Computed values

r2SCAN meta-GGA run on InGaZnO4 in the amorphous phase, O atom (bonded to 2 In and 1 Ga; 3.40 Å from the defect) at an O vacancy holding one H (charge +1; as H on metal; the missing O was bonded to 3 In and 1 Zn; nearest metals Zn at 1.8 Å, In at 2.1 Å, In at 2.4 Å, In at 2.5 Å and Ga at 3.6 Å) (remark: such values missed their lab check; a learned potential made the glass) finished: NQCC C_Q for ¹⁷O = 5.15 MHz, ηQ = 0.15
r2SCAN meta-GGA run on amorphous indium gallium zinc oxide with an atomic ratio of In:Ga:Zn = 3:1:1, O atom (neighbours In at 2.10 Å (which has 5 O), In at 2.12 Å (6 O), In at 2.12 Å (5 O); 2.23 Å from the defect) at an O vacancy (charge +2; the missing O was bonded to 3 In; nearest metals In at 2.2 Å, In at 2.2 Å, In at 2.7 Å, In at 3.4 Å and In at 3.6 Å) (remark: such values missed their lab check; a learned potential made the glass; includes a lasting rearrangement of the glass) finished: NQCC C_Q for ¹⁷O = 5.39 MHz, ηQ = 0.23
LAK on r2SCAN geometries run on amorphous In-Ga-Zn oxide (In:Ga:Zn = 1:2:1), O atom (bonded to 2 Ga and 2 Zn; 2.99 Å from the defect) at interstitial H (charge -1; as a hydroxyl; nearest metals Ga at 2.5 Å, Ga at 2.6 Å, Ga at 2.9 Å, Ga at 3.0 Å and Zn at 3.2 Å) (remark: such values missed their lab check; a learned potential made the glass; metals trap two of the electrons, and in HSE06 such forms are almost never as stable as charge +1) finished: NQCC C_Q for ¹⁷O = 3.01 MHz